DFT results

When an In atom (bonded to 5 O; 3.43 Å from the defect) at interstitial H (charge +1; as a hydroxyl; nearest metals Zn at 2.3 Å, Ga at 2.5 Å, Zn at 2.6 Å, Ga at 2.7 Å and Zn at 3.4 Å) in InGaZnO₄ with an amorphous structure is calculated with HSE06 on r2SCAN geometries (remark: such values missed their lab check, which had only other elements; a learned potential made the glass), the C_Q (e²qQ/h) of ¹¹⁵In is 328 MHz.